DFT results

HI adsorbed on bare TiN(100), coverage 0.86 per nm², reacted: split into I (on Ti) and H (on Ti), 1 I-H bond opened | RPBE (remark: the same calculation in r2SCAN+rVV10 missed its lab check; other products may be lower) | reactive adsorption energy from the gas (negative if exothermic): -1.08 eV
MgCp2 adsorbed on bare Rh(111), coverage 1.01 per nm², reacted: split into MgC5H5 (on Rh) and C5H5 (on Rh), 5 Mg-C bonds opened | rev-vdW-DF2 (remark: the same calculation in r2SCAN+rVV10 missed its lab check; other products may be lower) | reactive adsorption energy from the gas (negative if exothermic): -3.55 eV